Simulation summary

DFT (r2SCAN) run on CaB2TeO6 (Cc) finished: density = 4.09 g/cc, ΔE vs. competing phases = 97 meV atom⁻¹, atomisation energy per atom = 5.66 eV atom⁻¹
DFT (r2SCAN) run on orthorhombic Al2B3O8H (Fmm2) finished: density = 3.61 g/cc, ΔE vs. competing phases = 61 meV atom⁻¹, atomisation energy per atom = 6.26 eV atom⁻¹
r2SCAN+rVV10 run on ScInHfS5 (I41md) finished: density = 4.49 g/cc, ΔE vs. competing phases = 35 meV atom⁻¹, atomisation energy per atom = 5.19 eV atom⁻¹
r2SCAN+rVV10 run on MoMn3AlAs4 (Cm) finished: density = 6.10 g/cc, ΔE vs. competing phases = 224 meV atom⁻¹, atomisation energy per atom = 3.83 eV atom⁻¹, electronic density of states at the Fermi level N(EF) = 0.43 per eV per atom
DFT (r2SCAN) run on WBeB (Pnma) finished: density = 11.92 g/cc, ΔE vs. competing phases = 33 meV atom⁻¹, atomisation energy per atom = 6.30 eV atom⁻¹, electronic density of states at the Fermi level N(EF) = 0.28 per eV per atom
DFT (r2SCAN) run on rhombohedral ScFe2CaN3 (R3m) finished: density = 4.84 g/cc, ΔE vs. competing phases = 133 meV atom⁻¹, atomisation energy per atom = 5.15 eV atom⁻¹, electronic density of states at the Fermi level N(EF) = 0.08 per eV per atom
DFT (r2SCAN) run on MgMn4Ge3 (Ama2) finished: density = 6.35 g/cc, ΔE vs. competing phases = 60 meV atom⁻¹, atomisation energy per atom = 3.45 eV atom⁻¹, electronic density of states at the Fermi level N(EF) = 0.47 per eV per atom
DFT (r2SCAN) run on triclinic Be2B6O11 (P1) finished: density = 3.19 g/cc, ΔE vs. competing phases = 31 meV atom⁻¹, atomisation energy per atom = 6.63 eV atom⁻¹
DFT (r2SCAN) run on hexagonal Sn2HgFe (P-6m2) finished: density = 9.16 g/cc, ΔE vs. competing phases = 119 meV atom⁻¹, atomisation energy per atom = 2.79 eV atom⁻¹, electronic density of states at the Fermi level N(EF) = 0.35 per eV per atom
DFT (r2SCAN) run on orthorhombic BeCd2O3 (Cmc2_1) finished: density = 6.47 g/cc, ΔE vs. competing phases = 82 meV atom⁻¹, atomisation energy per atom = 4.16 eV atom⁻¹
DFT (r2SCAN) run on orthorhombic GaFeMg (Pbcm) finished: density = 5.42 g/cc, atomisation energy per atom = 3.20 eV atom⁻¹, electronic density of states at the Fermi level N(EF) = 0.40 per eV per atom
r2SCAN+rVV10 run on orthorhombic InCr2As3 (Immm) finished: density = 6.48 g/cc, ΔE vs. competing phases = 228 meV atom⁻¹, atomisation energy per atom = 3.39 eV atom⁻¹, electronic density of states at the Fermi level N(EF) = 0.34 per eV per atom